Crystal & Symmetry & Theory & Remark & Result \\
\hline
SrYNO & P4/mmm & BLYP & - & enthalpy of formation -2.5 eV/atom \\
rhombohedral ZnGa₄P₄S & R3m, rhombohedral & PBEsol & - & lowest optical-branch frequency at the BZ center (negative for an imaginary mode) 54.60 cm-1; mean high-frequency relative permittivity 9.695; static refractive index n(0) averaged over directions 3.114 \\
monoclinic FrRbKH₃ & C2/m, monoclinic & r²SCAN+rVV10 & - & volume per atom 27 A^3/atom \\
trigonal Ca₃As₂ & P3̄m1, trigonal & r²SCAN & doubtful: it relaxed to a cell whose proportions differ from the given one's by over 8% & volume per atom 29 A^3/atom \\